DFT results

## NiRuGe₄ in R-3m
DFT-PBEsol results
density of states within about 0.2 eV of the Fermi energy: 0.473 states/eV per atom

## Ru₃VNb₂Si₃ in Amm2
optB88-vdW results
density of states within about 0.2 eV of the Fermi energy: 0.826 states/eV per atom

## MoWP₂Cl₂ in P-6m2, pressure: 3 GPa
DFT (r2SCAN) results
density of states within about 0.2 eV of the Fermi energy: 0.637 states/eV per atom

## rhenium ditelluride, sheet
DFT-PBEsol results
density of states within about 0.2 eV of the Fermi energy: 0.759 states/eV per atom